Calculated properties

formula & symmetry & system & method & remark & result \\
\hline
an O vacancy in a stack of monoclinic HfO2(010) between TiN(001) electrodes with 7.5 more O per nm² & - & 1.6 Å from the electrode's outer plane at interface 1, at a site bonded to 1 Hf + 1 Ti, 9.4×10¹³ per cm² & GGA-PBEsol & one site in one model; only metastable here; only its sign was checked against measurements & shift of the electron barrier (positive if the effective work function rises) -0.19 eV \\
glassy In$_2$O$_3$ & - & O atom (bonded to 4 In at 2.22 to 2.38 Å), defect-free, melt-quenched sample 1 & r²SCAN & such values missed their lab check; a learned potential made the glass & quadrupole coupling C_Q of ¹⁷O -2.25 MHz; field-gradient asymmetry η 0.76 \\
surface-hydroxylated (0001) α-Al$_2$O$_3$ (areal density of bridging OH = 15.3 nm⁻²) & - & C atom (bonded to 3 H and Al; one of 2 alike) of intact adsorbed AlMe2(OiPr), coverage = 0.73/nm2 & r²SCAN+rVV10 & - & shortest bond length C-H 1.09 Å; longest bond length C-H 1.10 Å; bond length C-Al 1.97 Å; height above the adsorbate-free surface's top heavy atom 2.8 Å \\
the aqueous conversion of [Bi(NH3)2(OH)(H2O)3]²⁺ (roughly octahedral, singlet) to [Bi(NH3)2(OH)(H2O)2]²⁺ (square pyramidal, singlet) & - & balanced by liquid water & LC-ωPBE-D3(BJ)/SMD//B3LYP-D4 with no outer waters & not checked against measurements & standard Gibbs energy change at 25 °C -4.0 kJ/mol \\
reaction cyclo[C(CH2CH3)(Si)CHCHCHCH]* → (EtCp)* + Si* on Ni/Si-terminated NiSi(010) (axes b < a < c) & - & - & optB88-vdW//rev-vdW-DF2 & not checked against measurements & reaction energy (each species adsorbed separately) -0.44 eV \\
titanium trialuminide & I4/mmm, No. 139 & H in an interstitial position (H$_{\mathrm{i}}$), in equilibrium with H$_2$ at 1 bar, compound phases excluded & r²SCAN+rVV10 on rescaled r²SCAN geometries & not checked against measurements & log10 of the solubility in H atoms per host atom (100 °C) -4.9; log10 of the solubility in H atoms per host atom (400 °C) -4.3; log10 of the solubility in H atoms per host atom (800 °C) -3.9 \\
H/GaN(0001), with the reaction site excluded from the H coverage & - & reaction SiH2(g) + NH2* → NH(SiH3)* (insertion in a surface bond) at a surface Ga atom, three-quarters of the surface atoms H-terminated, an adjacent Ga among them, A = 1.05 nm² per cell & RPBE//r²SCAN+rVV10 & not checked against measurements; a structure isn't fully relaxed; the surface rearranged as it relaxed & adsorption energy before reaction (negative if bound) -3.17 eV; reaction energy (from the separated reactants to the product) -2.55 eV \\
Mg_Al defect 2.2 Å beneath the Al/Ir-terminated (110) surface of IrAl & - & - & r²SCAN+rVV10 on rescaled rev-vdW-DF2 geometries & the same calculation in rev-vdW-DF2 missed its lab check on pure metals & substitution energy (Mg taken from solid Mg, Al returned to solid Al) 1.11 eV; segregation energy (from the like site 4.4 Å deep, negative if this site is favored) 0.30 eV \\
isolated slab of 6 cation layers cut parallel to the (100) plane of β-Ga$_2$O$_3$ (space group C2/m) & - & indexed on a 12.2 × 3.0 × 5.8 Å cell, 2×1 cell, with 2 × (O replaced by NH) on each face per 35 Å² cell & r²SCAN+rVV10 & not checked against measurements; sensitive to the arrangement of H; the k-mesh can miss a band edge & electron affinity (from the bulk band edge, mean of both faces) 2.88 eV \\
the 180° domain wall on (010) in polar orthorhombic (Pca21) ZrO2 & - & with the tetragonal pattern kept and the polar layers in register, strained across the polar axis by +1.5% along a and 0% along b & GGA-PBEsol & not checked against measurements & wall energy 296.8 mJ/m²; barrier for the whole wall to move one step (with oxygen staying in its cation tetrahedron) 20.9 mJ/m²; change in polarization across the wall (with oxygen staying in its cation tetrahedron) 103.1 μC/cm² \\
formation of SiI$_2$OC(CH$_3$)(CHC(CH$_3$)(O))* and I* from SiI$_3$OC(CH$_3$)(CHC(CH$_3$)(O))* on the IrSi(011) surface terminated by Si atoms (axes chosen so that b < a < c) & - & - & harmonic transition-state theory on r²SCAN+rVV10//rev-vdW-DF2 & the same calculation in rev-vdW-DF2 missed its lab check on barriers; the barrier may be too low, as DFT didn't follow the whole path & log10 of the backward rate constant in s⁻¹ (300 °C, per site at unit coverages) -8.6; log10 of the reaction probability per collision from the gas (300 °C) 0.0 \\
otherwise clean GaAs(001)-β2(2×4) surface & - & reaction H2(g) + Cl* → H* + HCl(g) (exchange with a surface group; the molecule's H atom bonds to the surface group's Cl atom, and the rest of the molecule stays on the surface) at a surface Ga atom at the trench's edge, neighbouring As capped by H, 2.55 nm² simulation cell & transition-state theory on RPBE//r²SCAN+rVV10 & not checked against measurements & log10 of the rate of crossing the barrier in s⁻¹ (from the gas at 1 Torr, per free site, 400 °C) -9.8; log10 of the rate of crossing the barrier in s⁻¹ (from the gas at 1 Torr, per free site, 550 °C) -7.3; log10 of the rate of crossing the barrier in s⁻¹ (from the gas at 1 Torr, per free site, 700 °C) -5.6 \\
the reaction NbH3Cp2* → NbH3(cyclo[CCHCHCHCH])(Cp)* + H* on Si-terminated NbSi2(10-12) & - & - & optB88-vdW//rev-vdW-DF2 & the same calculation in rev-vdW-DF2 missed its lab check; the barrier may be far too high, as the path may not begin at the reactant's lowest pose & activation barrier from the adsorbed reactant 0.48 eV; energy of the transition state relative to the gas-phase reactant -1.06 eV \\
surface step TaCl$_2$* + H* ⟶ TaCl* + HCl* on TaSi$_2$(10$\bar{1}$2) terminated by Si & - & - & rev-vdW-DF2 & this method puts whole depositions too far uphill & reaction energy (each species adsorbed separately) 1.34 eV \\
pristine MgO (100) facet & - & surface Mg atom (bonded to 5 O, and to Cl of the adsorbate; 0.1 Å above the adsorbate-free surface's top heavy atom; one of 3 alike) beside intact adsorbed BCl3, coverage = 0.71/nm2 & r²SCAN on r²SCAN+rVV10 geometries & a bond of the surface opens & Bader charge of Mg (ground state) 1.68 e; Bader charge of Mg (with the core hole, counting its charge) 2.26 e; range of the initial-state Mg 2p3/2 shifts over the like atoms (highest less lowest) 0.25 eV \\
SiClI$_2$* on TiSi$_2$(131) (C54 phase, Si/Ti termination, cell with a < b < c) & - & - & rev-vdW-DF2 & this method missed its lab check; some starts fell apart, so it may be short-lived & formation energy (against HCl(g), SiH4(g), HI(g) and H2(g)) -4.83 eV \\
nickel monoaluminide & Pm$\bar{3}$m, No. 221 & surface step running in the [010] direction on the (100) facet with aluminum termination, unreconstructed, one layer high, from the vicinal (501) surface with terraces 14.3 Å wide, lowest-energy edge termination in PBEsol at midway chemical potentials, whose least coordinated atom is Al with 8 neighbours, with 0.5 fewer Al atoms per period than the crystal and its terraces would have, mean over the Ni atoms with 13 neighbours within 2.98 Å & GGA-PBEsol & - & outward displacement from the bulk site (normal to the vicinal surface) 0.06 Å; mean change in its bond lengths from the bulk 0.0 %; centre of its occupied d states (relative to the Fermi level) -2.42 eV \\
MoF$_6$ + SiH$_2$I$_2$ → MoF$_5$I + SiH$_2$FI (gas-phase ligand exchange) & - & - & PBE0-D3(BJ)//ωB97X-D3(BJ) & not checked against measurements & activation enthalpy at 298 K (from separated reactants, singlet path) 92.0 kJ/mol \\
P42/nmc tetragonal HfO$_2$, Sc on 6.25% of cation sites, compensating O vacancies on 1.56% of O sites & - & Hf$_{30}$Sc$_2$O$_{63}$ SQS supercell, one configuration, matched to the polar phase's (111) plane at 0% biaxial strain, own lowest-energy orientation & LDA & not checked against measurements; the tetragonal cell is distorted, and is tetragonal only on average & calculated band gap (counting any defect levels) 4.12 eV \\
supported Ag_2 cluster on a single layer of WS$_2$ & - & lowest-lying isomer found, unreacted with the support & r²SCAN+rVV10 & this method missed its lab check & binding energy per atom against isolated adatoms (positive if bound) 0.59 eV; energy to detach one atom as an isolated adatom 1.18 eV; energy per atom relative to the bulk metal 1.88 eV; binding energy per atom against free atoms (positive if bound) 1.30 eV \\
N vacancy with added H near the interface of pseudomorphic Al0.25Ga0.75N on GaN(0001) & - & d = 1.6 Å into GaN, interface 1: Ga-polar GaN(0001)/Al$_{0.25}$Ga$_{0.75}$N & r²SCAN & one site in one model; the passivant doesn't stay bonded at the defect; not checked against measurements & binding energy (positive if bound) relative to a free H atom (charge +2 before and after) 3.38 eV; binding energy (positive if bound) relative to a free H atom (Fermi level at the VBM of GaN) 3.26 eV; binding energy (positive if bound) relative to a free H atom (Fermi level at mid-gap of GaN) 2.08 eV \\
bare non-crystalline InGaZnO$_4$ & - & surface O atom (bonded to H, Ga and In; donating an H bond to O; 0.3 Å below the adsorbate-free surface's top heavy atom) beside reacted HCl (split into Cl (on Zn) and H (on O)), coverage = 0.86/nm2 & r²SCAN+rVV10 & one small patch, and a learned potential made the glass; other products may be lower & bond length O-H 0.98 Å; bond length O-Ga 1.90 Å; bond length O-In 2.13 Å; hydrogen-bond length from H to its acceptor (donated to O) 2.01 Å \\
alpha-AlF3 & R-3c & N on F's site & r²SCAN & the spin is unsure & unpaired electrons (charge +3) 1; unpaired electrons (charge +2) 0.0; unpaired electrons (charge +1) 3; unpaired electrons (charge 0) 2; unpaired electrons (charge -1) 1; unpaired electrons (charge -2) 0.0 \\
one Ta atom on free-standing monolayer 1H-WS2 with a vacancy of one W and three of its S neighbours (cut from the upper face) & - & where it lands from above & r²SCAN+rVV10 & - & Bader charge of Ta 1.39 e; Hirshfeld moment of Ta 0.13 μB; net spin moment 1 μB; shortest Ta-S distance 2.42 Å; shortest Ta-W distance 2.69 Å \\
Ru(0001) surface with a monolayer of hydrogen adsorbed at fcc hollow sites & - & surface Ru atom (bonded to 3 H and 9 Ru, and to Al of the adsorbate; 0.1 Å above the adsorbate-free surface's top heavy atom) beside intact adsorbed AlCl3, coverage = 0.99/nm2 & r²SCAN+rVV10 & - & bond length Ru-H 1.76 Å; shortest bond length Ru-Ru 2.69 Å; longest bond length Ru-Ru 2.72 Å; bond length Ru-Al (to the adsorbate) 2.78 Å \\
wurtzite aluminum nitride & - & H incorporated on the N sublattice (H$_{\mathrm{N}}$), charge state -1, 1 unpaired electron, off-center H, resembling a vacancy-interstitial pair & r²SCAN + T-matrix & not checked against measurements; the defect's scattering is probably a little low; a weak resonance can come from the cell's size; leaves out scattering by the defect's spin or reorientation; the change in the bonds probably reaches beyond the atoms calculated & resonant phonon-scattering frequency 3.0 THz \\
isolated Ru(ads) on biaxially strained Co(0001) (ε = −3%, compressive) & - & - & RPBE & the same calculation in r2SCAN+rVV10 missed its lab check on metal adatoms & adsorption energy from the free atom (negative if bound) -4.122 eV \\
isolated neutral Y–Nb diatomic system & - & lowest state found, repulsive part of V(R), classical collision of moving Y with stationary Nb, lab-frame projectile energy & scalar-relativistic r²SCAN & not checked against measurements & nuclear stopping cross section (at 196 eV) 466 eV Å²; nuclear stopping cross section (at 587 eV) 901 eV Å²; nuclear stopping cross section (at 1957 eV) 1640 eV Å²; nuclear stopping cross section (at 5871 eV) 2550 eV Å² \\
gas-phase dissociation Ir(MeCp)(C4H6)⁻ (rearranged) → Ir(C4H6)⁻ + MeCp & - & ligand: butadiene & ωB97M-V//ωB97X-D3(BJ) & not checked against measurements; the ion is at best metastable & dissociation energy at 0 K 3.75 eV \\
the reaction Al(C2H5)Br* → Al(C2H5)* + Br* on Al/Sc-terminated Al3Sc(111) & - & - & rev-vdW-DF2 & this method missed its lab check & activation barrier from the adsorbed reactant 0.11 eV \\
methylated a-SiO$_2$ (SiOCH model) with 2.8 Si-CH$_3$ and 1.4 OH per nm² & - & pentanenitrile adsorbed, lateral cell area: 1.45 nm² & r²SCAN+rVV10 & not checked against measurements; one patch of a glass that a learned potential made; the slab may have a lower form & molecular adsorption energy (negative if bound) -0.90 eV \\
gaseous BOF2 & - & name: difluorooxoboron & ωB97X-D3(BJ) & - & Hirshfeld charge on the B atom 0.39 e; Hirshfeld charge on the O atom -0.12 e; Hirshfeld charge on each F atom -0.14 e; Hirshfeld spin population on the B atom 0.04; Hirshfeld spin population on the O atom 0.91; Hirshfeld spin population on each F atom 0.03 \\